First-principles data

DFT-LDA gives P substituting for Sb (6-fold site) in a sheet of Bi2Sb2S3Se3 (1 in 12) a theoretical widest gap in the density of states around E$_F$ of 0.867 eV and a theoretical occupied-unoccupied gap of 0.867 eV.